DFT results

Within DFT (LDA), ordered Sc0.5Al0.5N (C2/m) is found to have a ΔE_f of -1.8 eV/atom.

1T-TaSe2 (P-3m1) (-2% uniaxial strain along [1-100]) was studied in r²SCAN+D3(BJ), where its average transverse strain equals 0.403 %.

Within DFT-HSE06, Cd2Zn2Se3Te (C2) is found to have a ΔE_f of -0.8 eV/atom.

Within PET-OMat-S (machine-learned potential), LuScCS (R3m) is found to have a cell volume per atom of 16 Å3/atom.

lithium fluorosilicate (Li2SiF6) (P-31m) was studied in DFT-PBEsol, where its electron effective mass equals 0.70 mₑ.

Within DFT-PBEsol, ordered Mg0.5Hg0.5S (Pmn21) is found to have a ΔE_f of -0.8 eV/atom.

Within TPSS, Cs2SeF4Cl2 (I4/m) is found to have a calculated E_g^dir of 3.062 eV.

BaCrF6 (R-3m) (+1% biaxial strain in the (0001) plane) was studied in r²SCAN+rVV10, where its largest local spin magnetic moment μ_spin equals 1.780 Bohr magnetons, its strain energy equals 1.284 meV atom⁻¹ and its avg. in-plane stress (+ = tension) equals 1.390 GPa.

KRb3Pd2O4 (Cm) was studied in r²SCAN+D3(BJ), where its electron effective mass equals 2.32 mₑ.

Within SevenNet-0 (machine-learned potential), MgCdZn3Se5 (R3m) is found to have an incompressibility of 50 GPa.

gamma-CsPbI3 (Pnma) (+1% biaxial strain in the (001) plane, other dimensions held) was studied in MACE-MPA-0 (machine-learned potential), where its strain energy equals 0.685 meV atom⁻¹ and its avg. in-plane stress (+ = tension) equals 0.216 GPa.

Within LAK, La3AlO (P4/mmm) is found to have a calculated band gap of 0.0 eV.